DFT results

Within DFT-PBEsol, monoclinic SnNa2Cl4F2 in C2/m, no. 12 is found to have an E_f of -1.79 eV/atom. Within GFN1-xTB (tight binding), Si3GeSn2 in P3m1 (-1.5% biaxial strain in the (0001) plane) is found to have an E_strain of 4.424 meV/atom and an average in-plane stress (σ_xx + σ_yy)/2 (tensile > 0) of -1.712 GPa. tetragonal Zr2N2O in I4/mmm, no. 139 was studied in DFT-PBEsol, where its static ε_r equals 14.8. Within DFT-r2SCAN, tetragonal Mn3Ba2As2O2 in I-4m2, no. 119 is found to have a mean atomic volume of 19.6 Å^3/atom.